Simulation summary

PBEsol predicts that U$_4$B$_3$C$_5$ in Pmm2, orthorhombic (+3.6% strain along the [100] axis, no transverse cell relaxation) has a mean density of states in a window of roughly ±0.4 eV centred on E$_F$ of 1.222 states/eV per atom, an energy relative to the unstrained structure of 14.41 meV per atom and a σ (uniaxial, tension positive) of 10.60 GPa.
r2SCAN predicts that C$_4$F$_6$ in R$\bar{3}$m, rhombohedral (remark: doubtful) has an electron effective mass of 8.50 m_0.
PBEsol+DMFT predicts that CoIrScB$_2$ in I$\bar{4}$m2, tetragonal has a largest persistent d-electron local moment in the paramagnet of 0.086 Bohr magnetons, a largest instantaneous d-shell moment m$_{inst}$ of 1.415 Bohr magnetons and a ratio of the quasiparticle effective mass to the band mass of 1.118.
LDA predicts that MnLaNP in P4/nmm, tetragonal (ε$_{biax}$ = -1.5% in the (001) plane) has a magnetic moment per atom of 0.11 μ_B/atom.